compound, case, theory, remark, result
a-In-Zn-O (cation ratio In:Zn = 5:1), "In atom (bonded to 6 O at 2.09 to 2.30 Å), quenched structure 1, no defects", r2SCAN with semicore states, "such values missed their lab check, which had only other elements; a learned potential made the glass", quadrupole coupling C_Q of ¹¹⁵In -199 MHz
non-crystalline InGaZnO4 formed by cooling at 3 kelvin per picosecond, "In atom (neighbours O at 2.10, 2.15, 2.23, 2.32 and 2.50 Å; H at 1.77 Å; nearest metal Zn at 2.78 Å; 1.77 Å from the defect) at an O vacancy holding one H (charge -1; as H on metal; the missing O was bonded to 2 In and 1 Ga; nearest metals Ga at 1.7 Å, In at 1.8 Å, In at 2.2 Å, Ga at 3.3 Å and Zn at 3.5 Å)", DFT (r2SCAN), "such values missed their lab check, which had only other elements; a learned potential made the glass; it may ionize in a larger cell; metals trap two of the electrons, and in HSE06 such forms are almost never as stable as charge +1", quadrupole coupling C_Q of ¹¹⁵In 285 MHz; field-gradient asymmetry η 0.59
amorphous InGaZnO_x (In/Ga/Zn molar ratio 2/3/1), "In atom (bonded to 6 O at 2.12 to 2.22 Å), quenched structure 2, no defects", r2SCAN with semicore states, "such values missed their lab check, which had only other elements; a learned potential made the glass", quadrupole coupling C_Q of ¹¹⁵In 132 MHz
a-In-Zn-O (cation ratio In:Zn = 1:2), "In atom (with a share of the trapped electrons; neighbours O at 2.09, 2.30 and 2.31 Å; nearest metal Zn at 2.66 Å; 1.48 Å from the defect) at an O vacancy (charge 0; the missing O was bonded to 2 In and 2 Zn; nearest metals In at 1.5 Å, Zn at 1.9 Å, In at 2.6 Å, Zn at 3.0 Å and Zn at 3.0 Å)", HSE06 on r2SCAN geometries, "such values missed their lab check, which had only other elements; a learned potential made the glass", quadrupole coupling C_Q of ¹¹⁵In -485 MHz; field-gradient asymmetry η 0.78